With r²SCAN+rVV10, we obtain for a single Cu adatom at a B step (with a triangular microfacet) of Ir(111) a distance to the nearest Ir atom at the step's foot of 2.47 angstrom, a q_Bader at the step foot of 0.29 e and an absolute Hirshfeld spin moment at the foot of the step of 0.00 μB.